Crystal & Symmetry & Method & Enthalpy of formation [eV/atom] \\
\hline
BaSmCo2O5 & Pmmm, No. 47 & r2SCAN & -2.32 \\
Sc3PbC & Pm-3m, No. 221 & r2SCAN & -0.80 \\
LaYSn6 & Fm-3m, No. 225 & r2SCAN & -0.47 \\
BaTaNbO6 & P-1, No. 2 & r2SCAN & -3.20 \\
Rh3InN & Pm-3m, No. 221 & r2SCAN & -0.10 \\
SrP3 & C2/m & r2SCAN & -0.78 \\
TaRuPt4Si & P4/mmm & r2SCAN & -0.73 \\
NaAcTi2O6 & Amm2, No. 38 & rev-vdW-DF2 & -3.23 \\